When calcium magnesium dioxide (CaMgO2) in Pmmn (+2.4% equibiaxial strain in (001)) is calculated with HSE06 hybrid DFT, the computed band gap is 5.57 eV.
When CsHO in Cmc21 (constrained to the RbHO lattice) is calculated with evGW0@r2SCAN, the computed smallest direct gap is 6.210 eV.
We ran evGW@r2SCAN on Au2SiS3 in Cc and found that its computed band gap is 2.52 eV.
When MnPd2Ga in Fm-3m is calculated with HSE06 hybrid DFT, the net magnetic moment is 1.15 μB per atom.